DFT (PBEsol) predicts that La2Cd3Sn in P3m1 has a V/N of 27 Å³ per atom. r2SCAN meta-GGA predicts that RuIrSb2 in P21/c has a V/N of 19 Å³ per atom.